Simulation summary

Ga2TeSe2 (I41md) / HSE06+D3 / magnetization M: 0.0 Bohr magnetons per atom
B2 F2 H10 Sr3 (No. 2) / PBEsol ΔSCF / ΔE_Stokes(Ce³⁺): 0.47 eV
Al1 Cu1 S2 (No. 26), (010)-oriented surface / r2SCAN+rVV10 / ionization potential (semilocal DFT): 5.15 eV / χ (semilocal DFT): 3.01 eV
Nb1 O6 Re1 (No. 5) / HSE06 hybrid DFT / calculated band gap: 2.7 eV